a pair of neutral Se and Sb atoms in vacuum (unrestricted formalism, lowest electronic state obtained) was studied in scalar-relativistic r²SCAN, where its net number of unpaired electrons at 0.3 Å equals 1, its net number of unpaired electrons at 0.35 Å equals 1, its net number of unpaired electrons at 0.4 Å equals 1, its net number of unpaired electrons at 0.5 Å equals 3, its net number of unpaired electrons at 0.6 Å equals 3 and its net number of unpaired electrons at 0.7 Å equals 3.
A nickel-on-silicon substitution (NiSi) in 4H-silicon carbide in P63mc (2b site, 4 C neighbours, mean distance 1.89 Å, μi = μi(elemental phase)) was studied in HSE (remark: a hybrid suits this metal reservoir poorly; not checked against measurements), where its formation energy (EF = Eg/2) equals 3.90 eV, its lowest-formation-energy charge state at midgap equals -1 e, its formation energy at the VBM for charge state +1 equals 4.21 eV, its formation energy at the VBM for charge state 0 equals 4.62 eV, its formation energy at the VBM for charge state -1 equals 5.47 eV and its formation energy at the VBM for charge state -2 equals 7.75 eV.
the aqueous cleavage of the Si-O bond of Si(OSi(OH)3)2F-OSi(OH)3 (a cluster model of SiO2) by acid hydrolysis with H3O⁺ (plus 3 explicit H2O, etchant conc. 1 M, proceeding associatively) was studied in ωB97M-V/SMD//B3LYP-D4 (remark: this method missed its lab check; probably too high, as the hydronium must stay beside the bond), where its ΔE_elec of the product complex vs. separated reactants equals -27.9 kJ mol⁻¹.
Within HSE06 ΔSCF on r²SCAN geometries, a metal with a share of the trapped electrons at interstitial H (charge -1; with two electrons trapped on metals) in amorphous In-Ga-Zn oxide (In:Ga:Zn = 4:2:3) (remark: not checked against measurements; a learned potential made the glass; without the cell's charged background, about 0.2 eV higher per unit of positive charge; most sites may ionize in a larger cell; some sites include a lasting rearrangement of the glass; most sites are probably less stable than at charge +1) is found to have an In 3d XPS binding-energy shift from the element's average in the defect-free film (mean over 28 In-occupied sites) of -0.54 eV, a lowest In 3d binding energy shift among 28 In sites with respect to the In average in the defect-free film of -1.23 eV, an In 3d core-level binding energy shift relative to the In average in the defect-free film (maximum over 28 sites where the atom is In) of 0.09 eV, a site-averaged In 3d CLS in 3-fold oxygen coordination (8 sites, site BE minus mean In BE in the defect-free film) of -0.50 eV, a site-averaged In 3d CLS in 4-fold oxygen coordination (15 sites, site BE minus mean In BE in the defect-free film) of -0.56 eV and a site-averaged In 3d CLS in 5-fold oxygen coordination (5 sites, site BE minus mean In BE in the defect-free film) of -0.56 eV.
the reaction CH3I* → CH3* + I* on Si-terminated C54-TiSi2(111) was studied in rev-vdW-DF2, where its transition-state C–I bond length for the bond being broken equals 2.72 Å, its abs(ν_imag) at the TS, rigid slab equals 298 cm^-1, its total net Bader charge of the adsorbed species in the TS geometry equals -0.33 e and its change in forward activation energy on including zero-point energy equals -0.06 eV.
[AsO2(OH)2]⁻ + C2H4O2 = [AsO2(C2H3O2)(OH)]⁻ + H2O (aqueous) (ligand, in any protonation state: acetate) was studied in ωB97M-V/SMD//B3LYP-D4 with no outer waters (remark: not checked against measurements, and ωB97M-V/SMD's mean absolute error on binding constants is 8.1 log units), where its logarithmic equilibrium constant log K at 25 °C equals -4.0 and its ΔrG° at 25 °C equals 22.9 kJ mol⁻¹.
Within r²SCAN with HSE06 band edges, Ga on Te's site in α-TeO2 in P41212 (remark: a lower state may be missing; the carriers may be the host's own; a charge may not be stable; such peaks were too low in GaN) is found to have a vertical emission energy for radiative hole capture by the -3 state of 2.49 eV.
Within HSE06 on r²SCAN geometries, an extra Na atom in organosilicate glass (SiCOH) with one methyl group to three Si (mean over cells' lowest sites) (remark: not checked against measurements; the glass is a bond-switching model) is found to have a charge-state transition level (+1/0) referenced to the VBM of 6.24 eV.
the gas-phase dissociative electron attachment e⁻ + SiH3(vinyl) → SiH2(vinyl)⁻ + H was studied in PBE0-D3(BJ)//ωB97X-D3(BJ) (remark: not checked against measurements), where its thermodynamic energy threshold E_thr at 0 K equals 2.38 eV.
The reaction O(surface) + F2(g) → 2 F(surface) + 1/2 O2(g) on initially clean m-ZrO2(-111) after O → 2 F exchange at 3.0 O sites per nm² (lateral cell area of 1.33 nm²) was studied in HSE06//r²SCAN+rVV10 (remark: not checked against measurements), where its average reaction energy from zero to this coverage equals -5.25 eV.
Within HSE06 on r²SCAN+rVV10 geometries, a free-standing (112) film of 8 cation layers cut from tetragonal (P42/nmc) Hf0.5Zr0.5O2 (indexed on a 3.6 × 3.6 × 5.2 Å cell, Hf and Zr in alternate planes, at -3% biaxial strain, bare) (remark: not checked against measurements) is found to have an energy of the equally strained parent crystal relative to the unstrained bulk monoclinic (P21/c) phase of 183.1 meV per cation.
the homogeneous gas-phase ligand metathesis NbBr5 + SiH3N(CH3)2 → Nb(N(CH3)2)Br4 + SiH3Br was studied in PBE0-D3(BJ)//ωB97X-D3(BJ) (remark: not checked against measurements), where its Δ‡H at 298 K (singlet PES, referenced to separated reactants) equals 22.6 kJ mol⁻¹.
The reaction tBuCOOH → C5H10O2(CH3)* (in which the surface's Si-C bond parts, with what it took from the surface in brackets; tBuCOOH = pivalic acid) on methylated amorphous SiO2 (a model of SiOCH), with 2.8 Si-CH3 and 1.4 OH per nm² (1.45 nm² cell) was studied in r²SCAN+rVV10 (remark: one patch of a glass that a learned potential made; the slab may have a lower form), where its QTAIM charge of the reacting Si atom at the transition state equals 3.28 e and its QTAIM charge of the reacting O atom at the transition state equals -1.40 e.
Within GGA-PBEsol, Os on Al's site in OsAl in Pm-3m (remark: it's magnetic in only some functionals) is found to have a μ_Os of the defect atom (local, > 0 if aligned with the cell moment) of 0.00 Bohr magnetons.
A tin-on-arsenic substitution (SnAs) in cubic boron arsenide in F-43m (q = -1, no scattering by free electrons or holes) was studied in r²SCAN + T-matrix and Boltzmann transport (remark: this method missed its lab check on dopants that give free carriers), where its κL at 300 K with 1 × 10¹⁷ defects/cm³ equals 1430 W/m·K, its κph (T = 300 K, n_def = 1 × 10¹⁸ cm⁻³) equals 1260 W/m·K, its κL at 300 K with 1 × 10¹⁹ defects/cm³ equals 655 W/m·K, its κL at 300 K with 1 × 10²⁰ defects/cm³ equals 193 W/m·K and its lattice thermal conductivity κL (300 K, 1e21 defects/cm³) equals 72.8 W/m·K.
the third intermediate in the aqueous cleavage of the Si-O bond of Si(OH)F2-OSiH3 (a cluster model of SiO2) by water (helped by NH4⁺) (3 further explicit waters, etchant at 1 mol/L, associative path; at this point: adduct) was studied in ωB97M-V/SMD//B3LYP-D4, where its Wiberg bond index of the Si–O bond to the leaving group equals 0.39, its q_IAO(central Si) equals 1.98 e and its q_IAO(leaving O) equals -0.87 e.
CO substituting for Te in freestanding monolayer 2H-MoTe2 was studied in HSE (remark: such sites, shapes and spins missed their lab check), where its total magnetic moment (spin only) in charge state +1 equals 1 Bohr magnetons, its total magnetic moment (spin only) in charge state 0 equals 0.0 Bohr magnetons and its total magnetic moment (spin only) in charge state -1 equals 1 Bohr magnetons.
the reaction 3 Ir(acac)(CO)2(g) + 10 SiH2I2(g) → Ir3Si5(s) + 3 CH3C(O)CHCCH2(g) + 5 SiI4(g) + 3/2 CO2(g) + 9/2 CO(g) + 10 H2(g) + 3/2 H2O(g) (acac: acetylacetonate) was studied in rev-vdW-DF2 (remark: this method missed its lab check, putting depositions too far uphill), where its ZPE-uncorrected reaction energy (electronic energies only) equals 2.19 eV, its Gibbs free energy change at 200 °C for gaseous reactants and products each at 1 bar equals -5.82 eV, its Gibbs free energy change at 300 °C for gaseous reactants and products each at 1 bar equals -7.29 eV and its Gibbs free energy change at 400 °C for gaseous reactants and products each at 1 bar equals -8.77 eV.
Within rev-vdW-DF2, the reaction NH3* + F* → NH2* + HF* on Ru/Si-terminated CsCl-type RuSi(110) is found to have a transition-state N–H bond length for the bond being broken of 1.83 Å, a H-F separation at the saddle point for the nascent bond of 0.96 Å, an abs(ν_imag) at the TS, rigid slab of 98 cm^-1, a total net Bader charge of the adsorbed species in the TS geometry of -0.75 e and a change in forward activation energy on including zero-point energy of -0.08 eV.
Within PBE0-D3(BJ)//ωB97X-D3(BJ), gaseous Si(NH2)(OMe)3 (name: aminotrimethoxysilane) (remark: not checked against measurements) is found to have a vertical ionisation energy (VIE) of 9.47 eV and an IE_ad of 8.81 eV.
aqueous-phase rupture of the Zr–N linkage in ZrF3-NHZr(OH)3, a molecular model of surface-oxidised zirconium nitride, by H2O2 whose O–O bond stays unbroken (1 M etchant, 3 more waters treated explicitly, bond from the metal to the incoming group forms first) was studied in ωB97M-V/SMD//B3LYP-D4 (remark: this method missed its lab check; the metal has fewer neighbors than in many solids, so may react far more easily than its film; the metal may hold too few waters; ωB97M-V's barriers on metals are below measured ones; forms with a further bridge, which can be much lower, were left out), where its contribution of the gas-phase electronic energy to Δ‡G at T = 25 °C equals 5.5 kJ mol⁻¹, its implicit solvation contribution to the free energy barrier at 25 °C equals 57.9 kJ mol⁻¹, its ZPE part of the Gibbs barrier (25 °C) equals -9.4 kJ mol⁻¹, its thermal contribution to the activation enthalpy (excluding zero-point energy) at 25 °C equals 0.6 kJ mol⁻¹ and its ΔG‡ − ΔH‡ at 25 °C (entropic term, −TΔS‡) equals -1.8 kJ mol⁻¹.
loss of Br⁺ from gas-phase PHBr2⁺ leaving neutral PHBr was studied in ωB97M-V//ωB97X-D3(BJ) (remark: not checked against measurements), where its fragmentation energy at 0 K equals 4.95 eV.
the gas-phase dissociative ionization e⁻ + BCl2(NH2) → BCl2 + NH2⁺ + 2 e⁻ was studied in CCSD(T)//ωB97X-D3(BJ) (remark: not checked against measurements), where its thermodynamic energy threshold E_thr at 0 K equals 16.88 eV.
Within scalar-relativistic LDA, a pair of neutral Al and Rb atoms in vacuum (most stable electronic state found, E = 0 for the dissociated atoms) (remark: not checked against measurements) is found to have a pair potential V(r) at r = 1.1 Å of 71.62 eV, a pair potential V(r) at r = 1.2 Å of 49.80 eV, a pair potential V(r) at r = 1.3 Å of 34.50 eV, a pair potential V(r) at r = 1.4 Å of 23.93 eV, a pair potential V(r) at r = 1.5 Å of 16.70 eV and a pair potential V(r) at r = 1.6 Å of 11.76 eV.